DFT results

MgZnGe2O6 in R3 by rigid-ion Morse (force field) → bulk elastic modulus 189 GPa